Computed values

crystal	symmetry	system	functional	remark	result
In3GaTe2Se2	P3m1	-	PET-OMAD-S+D3(BJ) (machine-learned potential)	-	lowest optical phonon frequency at Γ (imaginary shown as negative) 13.63 cm⁻¹
intermetallic Pd2Ni3	R-3m	-	MACE-MPA-0 (machine-learned potential)	-	lowest optical phonon frequency at Γ (imaginary shown as negative) 69.81 cm⁻¹
niobium monoarsenide (NbAs)	I41md	uniaxial ε_[001] = +3.6%, ε⊥ = 0	PBEsol	doubtful: the k-mesh, or the interpolation on it, may be too coarse	lowest optical phonon frequency at Γ (imaginary shown as negative) 142.1 cm⁻¹
In3As2Sb	Cm	-	PET-OMAD-S (machine-learned potential)	-	lowest optical phonon frequency at Γ (imaginary shown as negative) 30.57 cm⁻¹
indium gallium aluminum antimonide InGa2AlSb4	Cm	-	PBE	-	lowest optical phonon frequency at Γ (imaginary shown as negative) 33.68 cm⁻¹
lead silicide Pb3Si7	I-4m2	-	PET-OMat-S (machine-learned potential)	-	lowest optical phonon frequency at Γ (imaginary shown as negative) 17.55 cm⁻¹
cadmium zinc oxide CdZnO2	P3m1	-2.4% biaxial strain parallel to (0001)	PET-OMAD-S (machine-learned potential)	-	lowest optical phonon frequency at Γ (imaginary shown as negative) 57.35 cm⁻¹
Al2SeS	P-6m2	-	PBE+D4	-	lowest optical phonon frequency at Γ (imaginary shown as negative) 26.22 cm⁻¹; mean electronic dielectric constant ε∞ 6.431
intermetallic CrCo2	I4/mmm	-	MEAM (force field)	-	lowest optical phonon frequency at Γ (imaginary shown as negative) 102.8 cm⁻¹
intermetallic HfAu2	I4/mmm	-	MACE-MPA-0 (machine-learned potential)	-	lowest optical phonon frequency at Γ (imaginary shown as negative) 96.15 cm⁻¹
RbYOTe	Pmm2	(001) biaxial strain, ε∥ = -2.25%, ε⊥ = 0	PBEsol	-	lowest optical phonon frequency at Γ (imaginary shown as negative) 40.82 cm⁻¹
SnSi7	Amm2	-	r2SCAN	-	lowest optical phonon frequency at Γ (imaginary shown as negative) 67.43 cm⁻¹
Mo4FeS8	F-43m	-	PET-OMat-S (machine-learned potential)	-	lowest optical phonon frequency at Γ (imaginary shown as negative) 105.1 cm⁻¹
half-Heusler yttrium platinum bismuth	-	-	BLYP	-	lowest optical phonon frequency at Γ (imaginary shown as negative) 101.6 cm⁻¹
diplatinum silicide (Pt2Si)	I4/mmm	-	CHGNet 0.3.0 (machine-learned potential)	doubtful	lowest optical phonon frequency at Γ (imaginary shown as negative) 97.26 cm⁻¹
α-PtO2	P-3m1	+2.4% biaxial strain in the (0001) plane	LDA	-	lowest optical phonon frequency at Γ (imaginary shown as negative) 502.2 cm⁻¹